First-principles data

| Formula | System | Method | Remark | Result |
|---|---|---|---|---|
| antiparallel bilayer of H-WTe2 on SnS2 with its upper layer shifted 1/6 of the cell's long diagonal from AbC CbC stacking | sites lettered from the bottom, anions in capitals, strained to a common lattice, AbC AcA is at 1/3 | r2SCAN+rVV10 | not checked against measurements; rough, as the gap is nearly or fully closed | energy relative to AbC AcA stacking 56.26 meV per unit cell; vertical separation between the closest atomic planes of neighboring layers 3.686 angstrom; electrostatic potential of the top vacuum region relative to the bottom one 173.1 mV |
| an antiparallel bilayer of H-WTe2 on PtS2 midway between AbC AcA and AbC BaB stacking | sites lettered from the bottom, anions in capitals, strained to a common lattice | rev-vdW-DF2 | not checked against measurements; sensitive to the choice of valence shells | energy relative to AbC AcA stacking 38.33 meV per unit cell; vertical separation between the closest atomic planes of neighboring layers 3.241 angstrom |